Simulation summary

Formula; Symmetry; System; Method; Remark; Result
InGa₃P₃As; P3m1; -; hybrid DFT (HSE06); without LO-TO splitting; highest zone-center phonon frequency 383 cm-1
Hf3ZrC2N2; Cmmm; -; LAK; -; calculated band gap 0.00 eV
Cd₄ZnS₂Se₃; Imm2; -; DFT (PBEsol); without LO-TO splitting; highest zone-center phonon frequency 303 cm-1
K₂AgSbO₄; I4̄; +2% biaxial strain in the (001) plane; DFT-LDA; -; calculated band gap 0.60 eV
Ru2CuAl; P4/mmm; -; DFT (PBEsol); -; elastic Debye temperature 482.1 K
Ta4Zr2C3; P31m; on the lattice of Ta4Nb2C3; DFT-LDA; -; density of states within about 0.2 eV of the Fermi level 0.698 states/eV per atom
KAlSi (potassium aluminum silicide); P6₃/mmc; -; PET-OMAD-S (machine-learned potential); -; volume 27.8 Å³/atom
Na₂Mg₂AsSb; P4mm; -; optPBE-vdW; -; lowest optical phonon at the zone centre (negative if imaginary) 59.19 cm⁻¹
intermetallic Mo₅Pt₃; Cmmm; -; PET-MAD-S 1.6 (machine-learned potential); -; bulk modulus 260 GPa
Ag₂AlAsS₄; P1; +1.6% biaxial strain in the (001) plane; hybrid DFT (HSE06); -; calculated band gap 1.89 eV
TiNbGe4; F222; -; hybrid DFT (HSE06); -; volume 15.8 Å³/atom
intermetallic Re₂CoSn₃; Cmmm; -; hybrid DFT (HSE06); doubtful: the cells may be in different spin or electronic states, so their differences needn't come from the stated change; density of states within about 0.2 eV of the Fermi level 0.369 states/eV per atom
TiPt2S2Se4; Cm; -; r2SCAN+SOC; doubtful: it includes the strain energy of another functional's geometry; formation energy -0.74 eV/atom
ZrTi3Ta4Si4; Amm2; -; PET-OMAD-S (machine-learned potential); -; elastic Debye temperature 304.0 K
TiMoNbIr; F-43m; on the lattice of TiTaNbIr; DFT (r2SCAN); -; phonon-limited resistivity at 300 K 37.3 μΩ cm
Zn₂SCl₂; P3̄m1; -; HSE06+D3; -; volume 19.4 Å³/atom